Calculated properties

At the PBEsol level, WRu2Zn in Fm-3m, no. 225 shows a formation energy from the elements of -0.1 eV per atom.
According to r2SCAN, Ti2PdNiSi4 in Pm, no. 6 (uniaxial strain ε = -3.6% along [010]) has a distance from silicon to the furthest atom in its first coordination sphere of 3.230 Å and a mean transverse strain ε_trans of 2.258 %.
As measured, Ar (solid) at ambient pressure has a band gap of 14.2 eV (ionization to conduction band bottom). At the evGW0@r²SCAN level, Ar in Fm-3m, no. 225 (P = 4 GPa) shows a calculated E_gap of 14.0 eV.
At the r2SCAN level, Y2Co4Si3P in P4mm, no. 99 (NSP calculation) shows a DOS within ~0.2 eV of EF of 0.587 states/eV per atom and an energy relative to the ferromagnetically initialized state of 30.72 meV per Co atom.
According to r²SCAN+SOC, Sn2HgSeTe2 in Imm2, no. 44 has a DOS within ~0.2 eV of EF of 0.394 states/eV per atom.
According to HSE06, BaSrLaTaO6 in Cm, no. 8 has a calculated E_gap of 5.2 eV.
According to r²SCAN+D3(BJ), V2Pt3S3Se7 in P3m1, no. 156 has a formation energy from the elements of -0.6 eV per atom.
At the MS0 level, ordered In0.25Ga0.75S in R3m, no. 160 shows a reciprocal of the direction-averaged inverse hole effective mass of 0.463 m₀.